First-principles data

AuAsS4 in P-1, Bi substituting for S (Bi(S)) (site 1 of 4), 1 out of 24
functional: r2SCAN+rVV10
calculated largest gap near EF: 0.917 eV
calculated electronic gap between occupied and empty levels: 0.000 eV